First-principles data

We ran CCSD(T)//PBE0-D3(BJ) on the gas-phase reaction SiMe3(NHSiMe3) → SiMe2(NHSiMe3) + Me and found that its BDE at 298 K is 383.2 kJ/mol.